First-principles data

formula & space group & case & theory & remark & electron capture barrier E$_b$ (classical, CCD, initial charge state q = 0) [eV] & activation barrier for capture of an electron at charge 0, Marcus model [eV] \\
\hline
monoclinic HfO2 & P21/c & interstitial H next to interstitial H, net spin 0 μB at charge 0 and 1 μB at charge -1 & HISS & one charge is never the lowest (negative U); one vibration describes it poorly; from an extrapolated curve; such barriers missed their lab check, and real ones can be far lower & 0.50 & 0.27 \\